Simulation summary

Formula, Case, Method, Remark, Ir 4f7/2 core-electron binding energy (CEBE) from EF on a scale anchored to one measured line [eV], Ir 4f7/2 binding energy shift relative to the substrate peak [eV]
pristine Ir(111), "surface Ir atom (bonded to 9 Ir, and to C of the adsorbate; 0.1 Å above the adsorbate-free surface's top heavy atom; one of 2 alike) beside reacted CH2 (split into CH (on Ir) and H (on Ir)), adsorbed at an areal density of 0.98/nm²", PBEsol ΔSCF on r²SCAN+rVV10 geometries, other products may be lower, 60.57, -0.23